Simulation summary

formula; space group; case; method; remark; ΔE_sub [eV]
N1 Pt1 Rh1 Sr2; P4/mmm; substitutional C impurity at the N site, 1 in 6; r2SCAN+SOC; -; 1.74
Pt1 Se4 Sn1; P-3m1; substitutional W impurity at the Sn site, 1 in 4; r2SCAN meta-GGA; doubtful: it includes the strain energy of another functional's geometry; 0.87
Ti3Se4; P63/m; Ag substituting for Ti, 1 in 12; HSE06 hybrid DFT; doubtful: it includes the strain energy of another functional's geometry; 2.95
Au1 Co1 Sn2; P-3m1; substitutional Fe impurity at the Co site, 1 in 9; r2SCAN+rVV10; doubtful: it includes the strain energy of another functional's geometry; 0.33
Co1 Ge2 Ir1 Mn2 Ti2; P-4m2; substitutional Au impurity at the Co site, 1 in 4; PET-OMat-S (machine-learned potential); -; 1.88
In3 Ir1; P4_2/mnm; substitutional Ag impurity at the In site (8-fold site), 1 in 24; PET-OMAD-S (machine-learned potential); -; 0.09
In6Al2P5As3; P1; Fe substituting for Al (next to 2 As and 2 P), 1 in 4; r2SCAN+rVV10; doubtful: it includes the strain energy of another functional's geometry; 1.99
ilmenite-type zinc metagermanate; R-3; substitutional Ni impurity at the Zn site, 1 in 8; r2SCAN meta-GGA; -; 0.98
Pt2 Sn3; R-3c; substitutional Bi impurity at the Sn site, 1 in 18; DFT (PBEsol); -; 0.47
Ag2 Ti3; I4/mmm; substitutional Pb impurity at the Ag site, 1 in 18; PET-OMAD-S (machine-learned potential); -; 0.23
Cd5 S2 Te4 Zn1; P1; substitutional I impurity at the Te site (site 3 of 4), 1 in 8; optB88-vdW; doubtful: it includes the strain energy of another functional's geometry; 0.19
Cd2 Se3 Zn1; Imm2; substitutional Ga impurity at the Cd site, 1 in 10; r2SCAN+SOC; doubtful: it includes the strain energy of another functional's geometry; 1.22